crystal, case, theory, remark, result
adsorbed nickel cluster of 5 atoms on single-layer MoTe2, lowest-energy structure lying parallel to the surface, r2SCAN+rVV10, an atom lies within the surface; the flat form isn't level, "shortest Ni-Ni internuclear distance in the cluster 2.26 Å; shortest distance to a surface Mo atom 2.32 Å; sum of the Bader charges of the cluster atoms -0.29 e; total Hirshfeld spin moment of the cluster 2.0 Bohr magnetons; cluster–support adhesion energy, E_adh (gas-phase cluster fixed in the adsorbed geometry as reference, positive for binding) 7.33 eV"
Ni_6 cluster on the hydroxylated (-111) surface of monoclinic HfO2 with 2.3 nm⁻² terminal OH and 2.3 nm⁻² bridging OH, lowest in energy among the heaped or upright isomers, r2SCAN+rVV10, -, "shortest Ni-Ni internuclear distance in the cluster 2.22 Å; shortest distance to a surface O atom 1.87 Å; sum of the Bader charges of the cluster atoms 0.28 e; total Hirshfeld spin moment of the cluster 4.2 Bohr magnetons; cluster–support adhesion energy, E_adh (gas-phase cluster fixed in the adsorbed geometry as reference, positive for binding) 6.21 eV"
Ni_2 cluster adsorbed on Pt(111), lowest-energy structure lying parallel to the surface, r2SCAN+rVV10, -, "shortest Ni-Ni internuclear distance in the cluster 2.43 Å; shortest distance to a surface Pt atom 2.43 Å; sum of the Bader charges of the cluster atoms 0.78 e; total Hirshfeld spin moment of the cluster 2.2 Bohr magnetons; cluster–support adhesion energy, E_adh (gas-phase cluster fixed in the adsorbed geometry as reference, positive for binding) 6.51 eV"
Ni3/4H-SiC(0001):H (one H on each top-layer Si), "minimum-energy geometry found, adsorbate–surface reaction allowed", r2SCAN+rVV10, "it reacts with the surface, and a lower structure may well be missing", "shortest Ni-Ni internuclear distance in the cluster 2.53 Å; shortest distance to a surface H atom 1.57 Å; sum of the Bader charges of the cluster atoms 0.11 e; total Hirshfeld spin moment of the cluster 0.0 Bohr magnetons; cluster–support adhesion energy, E_adh (gas-phase cluster fixed in the adsorbed geometry as reference, positive for binding) 6.41 eV"